DFT results

Formula; Symmetry; Method; Remark; Pugh ratio (K/G); Longitudinal sound velocity v_L [km/s]; Speed of sound (transverse waves) [km/s]; Mean sound speed [km/s]; Debye temperature θ_D [K]; Minimum lattice thermal conductivity [W m-1 K-1]
monoclinic WCrSi₄; #12; r²SCAN; metallic, and in good metals electrons carry most of the heat; 1.13; 7.94; 5.06; 5.56; 712; 1.9
Ti6AgSn; P-6m2; r²SCAN; metallic, and in good metals electrons carry most of the heat; 2.78; 5.21; 2.57; 2.88; 329; 0.85
triclinic V₄Si₄O₁₃; #2; r²SCAN+U; -; 2.30; 7.34; 3.85; 4.31; 572; 1.7
Y6ScZn2; C2/m; r²SCAN; metallic, and in good metals electrons carry most of the heat; 1.95; 4.10; 2.26; 2.52; 249; 0.53
Mg4SiS6; Cc; r²SCAN; -; 1.94; 5.58; 3.08; 3.43; 367; 0.84
Y8CuZn2; C2/m; r²SCAN; metallic, and in good metals electrons carry most of the heat; 2.33; 3.96; 2.07; 2.31; 230; 0.50
tetragonal Hf₂Ni₂Sn; #136; r²SCAN; metallic, and in good metals electrons carry most of the heat; 1.98; 4.67; 2.56; 2.86; 333; 0.84
triclinic C₄H₁₀I₃NZr; #2; r²SCAN+rVV10; -; 1.49; 2.22; 1.32; 1.46; 178; 0.45
Sc5Pd4Al; P4/mmm; r²SCAN; metallic, and in good metals electrons carry most of the heat; 2.58; 5.18; 2.62; 2.94; 332; 0.84
monoclinic Na₃Sb₃O₆(AsO₄)₂; #14; r²SCAN; -; 1.62; 6.00; 3.49; 3.87; 492; 1.3
TlEr2Cu3S5; Cmcm; r²SCAN; -; 1.87; 4.06; 2.27; 2.52; 277; 0.65
YMg2Au4In; R-3m; r²SCAN; metallic, and in good metals electrons carry most of the heat; 2.86; 3.34; 1.63; 1.83; 201; 0.50